Computed values

crystal & symmetry & case & functional & remark & result \\
\hline
In$_2$Al$_4$N$_3$P$_3$ & P3m1 & - & HISS & - & computed E$_{gap}$ 0.83 eV \\
Hf$_8$CN & Fm$\bar{3}$m & - & r²SCAN & - & calculated density 13.02 g/cm³; average nearest-neighbor distance 2.440 Å; cell length a 9.051 Å; average distance from the Hf site to the atoms in its nearest-neighbour shell 2.888 Å \\
In$_2$GaN$_3$ & Pm & - & HSE & - & computed E$_{gap}$ 1.01 eV \\
Cd$_2$Zn$_3$O$_5$ & R$\bar{3}$m & - & GGA-PBEsol & - & formation energy per atom -1.23 eV per atom \\
Nb$_4$N$_4$S$_3$O & P1 & - & MACE-MPA-0 (machine-learned potential) & - & bulk modulus B$_0$ 102 GPa \\
Cs$_2$NaP & P6$_3$/mmc & - & DFT-LDA & doubtful: it relaxed to a cell whose proportions differ from the given one's by over 8% & formation energy per atom -0.33 eV per atom \\
TiNbVW & F-43m & - & r²SCAN & - & resistivity ρ at 300 K 31.1 uOhm cm \\
In$_2$S$_2$Se & Imm2 & - & PET-OMAD-S (machine-learned potential) & - & lowest zone-center optical phonon frequency (negative if imaginary) 12.36 cm^-1 \\
Rb2GeAs2 & Ibam & - & HSE & - & cell length a 7.364 Å; unit-cell parameter b 13.96 Å; c lattice constant 6.626 Å; calculated density 3.836 g/cm³; average nearest-neighbor distance 2.907 Å; mean Rb–neighbor distance (10 nearest neighbors) 3.726 Å \\
Mg$_2$Cu & P6$_3$/mmc & lattice parameters set to Mg$_2$Pd values & r2SCAN+rVV10 & - & mean density of states in a window of roughly ±0.2 eV centred on E$_F$ 0.283 states/eV per atom \\
NbSiC$_2$ & P6$_3$mc & - & BEEF-vdW & - & formation energy per atom 0.10 eV per atom \\
InAl5As3Sb3 & P3m1 & -0.5% biaxial strain in the (11-20) plane & PET-OMAD-S (machine-learned potential) & without LO-TO splitting & highest Γ-point phonon frequency 357 cm^-1 \\
In$_8$NP$_7$ & P$\bar{4}$m2 & - & GFN1-xTB (tight binding) & - & V/N 25.3 Å³ per atom \\
Hf$_2$Ti$_2$SSe$_7$ & P3m1 & - & rVV10 & - & bulk modulus B$_0$ 37 GPa \\
Ti$_2$Ir & I4/mmm & - & HISS+SOC & - & mean density of states in a window of roughly ±0.2 eV centred on E$_F$ 0.303 states/eV per atom; average v$_F$ 5.532 10⁵ m/s \\
LuAl & Pm$\bar{3}$m & - & r2SCAN+SOC & - & mean density of states in a window of roughly ±0.2 eV centred on E$_F$ 0.366 states/eV per atom; average v$_F$ 6.869 10⁵ m/s \\
ZrV$_4$W & F$\bar{4}$3m & at 9 GPa & HSE & - & computed E$_{gap}$ 0.00 eV \\
MgZn$_4$Se$_3$Te$_2$ & R3m & +1% (0001) biaxial strain & PET-OMat-S (machine-learned potential) & - & lowest zone-center optical phonon frequency (negative if imaginary) 32.08 cm^-1 \\
Be$_2$Ti & P6/mmm & - & r²SCAN & - & V/N 11.4 Å³ per atom \\
BaMgPH & P6$_3$mc & - & r²SCAN & - & cell length a 4.409 Å; c lattice constant 11.00 Å; calculated density 3.473 g/cm³; average nearest-neighbor distance 2.277 Å; minimum distance from H to its nearest neighbors 1.897 Å; longest H bond length in the first coordination shell 1.897 Å \\
AlGaSbBi & I2$_1$2$_1$2$_1$ & - & r²SCAN & - & V/N 30.6 Å³ per atom \\
SrTiPt2Sn & I-4m2 & - & GGA-PBEsol & - & mean density of states in a window of roughly ±0.2 eV centred on E$_F$ 0.723 states/eV per atom; shear modulus (VRH average) 31.09 GPa; modulus of elasticity (Hill average) 85.49 GPa; stiffness matrix element C11 137.8 GPa; stiffness matrix element C12 89.58 GPa; stiffness matrix element C13 100.5 GPa \\
Ga$_4$BSb$_5$ & R3m & - & HSE & - & V/N 26.7 Å³ per atom \\
TlAlF4 & P4/mmm & - & DFT-LDA & - & lowest zone-center optical phonon frequency (negative if imaginary) 22.09 cm^-1 \\